compound & symmetry & case & functional & result \\
\hline
AgAuSn & F-43m & neutral Au vacancy, 24-atom cell & r2SCAN meta-GGA & N(E) within ~0.4 eV of E$_{F}$ 0.376 states/eV per atom \\
ZrAuGaSn & Pmmm & neutral Au-on-Zr antisite, 32-atom cell & optPBE-vdW & N(E) within ~0.4 eV of E$_{F}$ 0.446 states/eV per atom \\
cubic Sc$_{6}$Si$_{2}$C & Fm$\bar{3}$m, no. 225 & Sc-site Hf, 1 in 24 & r2SCAN meta-GGA & N(E) within ~0.4 eV of E$_{F}$ 0.876 states/eV per atom \\
monoclinic SrCa$_{3}$Ir$_{2}$Au$_{2}$In$_{8}$ & Cm, no. 8 & - & r2SCAN meta-GGA & N(E) within ~0.4 eV of E$_{F}$ 0.429 states/eV per atom; ΔH$_{mix}$ relative to Sr$_{2}$IrAuIn$_{4}$ (Amm2) and Ca$_{2}$IrAuIn$_{4}$ (Amm2) -0.315 meV/atom \\
orthorhombic indium bismuthide & Cmce, no. 64 & - & HSEsol & N(E) within ~0.4 eV of E$_{F}$ 0.502 states/eV per atom \\
Co3Pt2NiSi3 & P3m1 & Bi substituting for Si (next to 7 Co and 1 Pt), 1 in 12 & r2SCAN meta-GGA & N(E) within ~0.4 eV of E$_{F}$ 0.561 states/eV per atom \\
tetragonal TiV$_{5}$Sb$_{2}$ (titanium vanadium antimonide) & P$\bar{4}$m2, no. 115 & Sb-site Bi, 1 in 8 & HSE06 hybrid DFT & N(E) within ~0.4 eV of E$_{F}$ 0.624 states/eV per atom \\
hexagonal BaPd$_{6}$Sb$_{4}$ (barium palladium antimonide) & P$\bar{6}$m2, no. 187 & Sb-site Cd (9-fold site), 1 in 12 & DFT-LDA & N(E) within ~0.4 eV of E$_{F}$ 0.499 states/eV per atom \\
tetragonal Ca$_{2}$Pd$_{4}$InSb$_{3}$ (calcium palladium indium antimonide) & P$\bar{4}$m2, no. 115 & neutral In-on-Pd antisite defect (site 3 of 3), 30-atom cell & HSE06 hybrid DFT & N(E) within ~0.4 eV of E$_{F}$ 0.370 states/eV per atom \\
tetragonal Co$_{2}$CuAg$_{4}$Al intermetallic & P4mm, no. 99 & - & DFT (PBEsol) & N(E) within ~0.4 eV of E$_{F}$ 0.775 states/eV per atom; highest spin moment of any atom 1.721 μB \\
hexagonal Ba$_{3}$Al$_{5}$ intermetallic & P6$_{3}$/mmc, no. 194 & neutral vacant Ba site (14-fold site), 32-atom cell & MS-B86bl & N(E) within ~0.4 eV of E$_{F}$ 0.485 states/eV per atom \\
MnFePt4Ga2 & P4/mmm & Al substituting for Fe, 1 in 4 & r2SCAN+rVV10 & N(E) within ~0.4 eV of E$_{F}$ 0.352 states/eV per atom; spin polarization P close to the Fermi level -31.69 %; total spin magnetic moment of the cell 28.46 μB; highest spin moment of any atom 4.097 μB \\